{"compound": "W solute atom at the [1-10]-axis Σ11 symmetric tilt CSL boundary on the (332) plane of fcc Cu", "system": "one solute atom per 1.20 nm²", "method": "PBEsol", "remark": "only its sign in r2SCAN was checked against measurements", "Rice-Wang change in cleavage work per impurity atom (negative when embrittling), impurity at its minimum-energy site on either cleaved surface [eV]": 0.19}
{"compound": "Mn-doped Σ7 (321)[-111] symmetric tilt grain boundary in bcc Mo", "system": "one solute atom per 0.93 nm²", "method": "PBEsol", "remark": "only its sign in r2SCAN was checked against measurements", "Rice-Wang change in cleavage work per impurity atom (negative when embrittling), impurity at its minimum-energy site on either cleaved surface [eV]": 0.31}
{"compound": "W at a Ni site of the [1-10] Σ9 (221) symmetric tilt grain boundary in NiAl with the CsCl structure", "system": "one solute atom per 0.74 nm²", "method": "RPBE", "remark": "not checked against measurements; the cut leaves faces that lie above the crystal's plain ones", "Rice-Wang ΔW_sep per solute, no solute migration to a better surface site after cleavage (< 0 embrittling) [eV]": 0.93}
{"compound": "Ge at the symmetric [1-210] tilt grain boundary with (20-21) boundary plane in hcp Ru", "system": "one solute atom per 0.72 nm²", "method": "r2SCAN", "remark": "only its sign was checked against measurements; the host has moments that may be an artifact", "Rice-Wang change in cleavage work per impurity atom (negative when embrittling), impurity at its minimum-energy site on either cleaved surface [eV]": -1.43, "segregation-induced change in ideal work of fracture per unit area, solute at its most stable site on either fracture surface [J/m²]": -0.32}
{"compound": "Ti substituting for Si at the coincidence interface of tetragonal WSi2(110) with N-terminated TiN(111)", "system": "one solute atom per 0.71 nm², matched at 4:9 surface cells, rotated by 0.2°, TiN strained by 1.2% and 0.4%", "method": "r2SCAN", "remark": "this method missed its lab check; an idealized interface, with no sites tried inside the TiN; the fracture surfaces are metastable", "Rice-Wang strengthening energy per solute atom (positive = strengthening, negative = embrittling), solute remaining on the WSi2 surface [eV]": 0.11, "ΔW_sep (solute on the WSi2 fracture surface) [J/m²]": 0.02}
{"compound": "P at the Rh(111)/Ti(0001) coincidence interface", "system": "one solute atom per 1.00 nm², matched at 16:13 surface cells, rotated by 13.9°, Ti strained by 1.6% and 1.6%", "method": "RPBE", "remark": "the same calculation in r2SCAN missed its lab check; an idealized interface, with no sites tried inside the Ti; the conductor would break within itself first", "change in ideal work of separation per segregant atom, Rice-Wang thermodynamic model, segregant on the Ti fracture surface (negative if embrittling) [eV]": -0.90}
{"compound": "Ru at the Rh(111)/3C-SiC(111) coincidence interface with Si-terminated SiC", "system": "one solute atom per 0.75 nm², matched at 4:3 surface cells, rotated by 30°, SiC strained by 0.7% and 0.7%", "method": "RPBE", "remark": "the same calculation in r2SCAN missed its lab check; an idealized interface, with no sites tried inside the SiC; the conductor would break within itself first; includes a transfer of charge that parted faces wouldn't have", "Rice-Wang strengthening energy per solute atom (positive = strengthening, negative = embrittling), solute remaining on the SiC surface [eV]": -0.12}
{"compound": "Zn substituting for Al at the Σ5 (310)[001] symmetric tilt grain boundary in θ-CuAl2", "system": "one solute atom per 0.91 nm²", "method": "RPBE", "remark": "not checked against measurements", "Rice-Wang change in cleavage work per impurity atom (negative when embrittling), impurity at its minimum-energy site on either cleaved surface [eV]": -0.24}
{"compound": "Zn at the Ta-terminated Cu(111)/B1-TaN(111) coincidence interface", "system": "one solute atom per 0.72 nm², matched at 13:9 surface cells, rotated by 13.9°, TaN strained by -2.3% and -2.3%", "method": "RPBE", "remark": "the same calculation in r2SCAN missed its lab check; an idealized interface, with no sites tried inside the TaN; the partner has distorted; the conductor would break within itself first", "change in ideal work of separation per segregant atom, Rice-Wang thermodynamic model, segregant on the Cu fracture surface (negative if embrittling) [eV]": -0.13}
{"compound": "Zn at the coincidence interface of Ir(111) with Si-terminated 3C-SiC(111)", "system": "one solute atom per 0.77 nm², matched at 4:3 surface cells, rotated by 30°, SiC strained by 1.9% and 1.9%", "method": "PBEsol", "remark": "the same calculation in r2SCAN missed its lab check; an idealized interface, with no sites tried inside the SiC; the conductor would break within itself first; includes a transfer of charge that parted faces wouldn't have", "Rice-Wang strengthening energy per solute atom (positive = strengthening, negative = embrittling), solute remaining on the SiC surface [eV]": -0.61}
{"compound": "In solute at the Σ5(210)[001] STGB in fcc Ir", "system": "one solute atom per 0.83 nm²", "method": "r2SCAN", "remark": "only its sign was checked against measurements; the fracture surfaces are metastable", "Rice-Wang change in cleavage work per impurity atom (negative when embrittling), impurity at its minimum-energy site on either cleaved surface [eV]": -1.67, "segregation-induced change in ideal work of fracture per unit area, solute at its most stable site on either fracture surface [J/m²]": -0.32}
{"compound": "Co at the coherent interface of Cu(111) with two sheets of h-BN", "system": "one solute atom per 0.66 nm², matched at 1:1 surface cells, rotated by 0°, BN strained by 0.7% and 0.7%", "method": "r2SCAN+rVV10", "remark": "the same calculation in r2SCAN missed its lab check; an idealized interface, with no sites tried inside the BN; includes a transfer of charge that parted faces wouldn't have", "Rice-Wang strengthening energy per solute atom (positive = strengthening, negative = embrittling), solute remaining on the BN surface [eV]": 3.61, "ΔW_sep (solute on the BN fracture surface) [J/m²]": 0.88}
{"compound": "Ru-for-Ti substitutional defect at the coincidence heterointerface between C54 TiSi2(001) and two stacked graphene sheets", "system": "one solute atom per 0.59 nm², matched at 1:4 surface cells, rotated by 0.1°, graphene strained by -2.8% and -3.4%, with a the shortest axis and c the longest", "method": "RPBE+D4", "remark": "the same calculation in r2SCAN missed its lab check; an idealized interface, with no sites tried inside the graphene; the fracture surfaces are metastable", "Rice-Wang strengthening energy per solute atom (positive = strengthening, negative = embrittling), solute remaining on the TiSi2 surface [eV]": -0.20}
{"compound": "interstitial F at the metastable form of the coincidence interface of Al-terminated θ-CuAl2(001) with Ta-terminated WC-type TaN(0001)", "system": "one solute atom per 1.08 nm², matched at 3:15 surface cells, rotated by 15°, TaN strained by 0.1% and -3.7%", "method": "r2SCAN", "remark": "this method missed its lab check; an idealized interface, with no sites tried inside the TaN; the clean interface may be only metastable; the fracture surfaces are metastable; the host has moments that may be an artifact; the conductor would break within itself first", "Rice-Wang strengthening energy per solute atom (positive = strengthening, negative = embrittling), solute remaining on the CuAl2 surface [eV]": -0.90}
{"compound": "P substituted for Mo at the coincidence interface of tetragonal MoSi2(110) and the TiN(001) surface", "system": "one solute atom per 1.06 nm², matched at 6:12 surface cells, rotated by 1.7°, TiN strained by 2.7% and -3.8%", "method": "r2SCAN", "remark": "this method missed its lab check; an idealized interface, with no sites tried inside the TiN", "Rice-Wang strengthening energy per solute atom (positive = strengthening, negative = embrittling), solute remaining on the TiN surface [eV]": -0.36, "ΔW_sep (solute on the TiN fracture surface) [J/m²]": -0.05}
{"compound": "As in place of Si at the coincidence heterointerface of tetragonal MoSi2(110) and pure Ru(0001)", "system": "one solute atom per 1.24 nm², matched at 7:19 surface cells, rotated by 4.2°, Ru strained by 1.6% and 1.3%", "method": "PBEsol", "remark": "the same calculation in r2SCAN missed its lab check; an idealized interface, with no sites tried inside the Ru; the conductor would break within itself first", "Rice-Wang strengthening energy per solute atom (positive = strengthening, negative = embrittling), solute remaining on the MoSi2 surface [eV]": -0.42}
{"compound": "Ta(Cu) Σ3 (112)/[1-10] symmetric tilt grain boundary, bcc Ta host with Cu at the boundary", "system": "one solute atom per 0.80 nm²", "method": "RPBE", "remark": "only its sign in r2SCAN was checked against measurements", "Rice-Wang change in cleavage work per impurity atom (negative when embrittling), impurity at its minimum-energy site on either cleaved surface [eV]": -1.35}
{"compound": "Sn at the Ir(111)/TiN(111) coincidence interface with Ti-terminated TiN", "system": "one solute atom per 1.02 nm², matched at 16:13 surface cells, rotated by 13.9°, TiN strained by 0.8% and 0.8%", "method": "RPBE", "remark": "the same calculation in r2SCAN missed its lab check; an idealized interface, with no sites tried inside the TiN; the conductor would break within itself first", "change in ideal work of separation per segregant atom, Rice-Wang thermodynamic model, segregant on the Ir fracture surface (negative if embrittling) [eV]": -1.83}
{"compound": "W substituting for Al at the coincidence interface of Al-terminated θ-CuAl2(001) with Ti(0001)", "system": "one solute atom per 1.08 nm², matched at 3:15 surface cells, rotated by 15°, Ti strained by 0.1% and -3.6%", "method": "RPBE", "remark": "the same calculation in r2SCAN missed its lab check; an idealized interface, with no sites tried inside the Ti; the partner has distorted; the interface was relaxed in a higher electronic state; the conductor would break within itself first; the fracture surfaces are metastable", "change in ideal work of separation per segregant atom, Rice-Wang thermodynamic model, segregant on the Ti fracture surface (negative if embrittling) [eV]": 2.16}
{"compound": "C11b WSi2 with Sn substituted on W sites at the (112)[1-10] symmetric tilt grain boundary", "system": "one solute atom per 0.82 nm²", "method": "PBEsol", "remark": "not checked against measurements", "Rice-Wang ΔW_sep per solute, no solute migration to a better surface site after cleavage (< 0 embrittling) [eV]": -3.18}
{"compound": "interstitial F at the metastable form of the coincidence interface of RuAl(110) with O-terminated α-quartz SiO2(0001)", "system": "one solute atom per 1.26 nm², matched at 10:6 surface cells, rotated by 0°, SiO2 strained by 1.1% and -1%", "method": "r2SCAN", "remark": "this method missed its lab check; an idealized interface, with no sites tried inside the SiO2; the partner has distorted; the clean interface may be only metastable; may not be fully relaxed; the host has moments that may be an artifact; the interface was relaxed in a higher electronic state; the fracture surfaces are metastable; the conductor would break within itself first; the bare oxygen-rich face may have a lower form", "Rice-Wang strengthening energy per solute atom (positive = strengthening, negative = embrittling), solute remaining on the RuAl surface [eV]": -0.85, "ΔW_sep (solute on the RuAl fracture surface) [J/m²]": -0.11}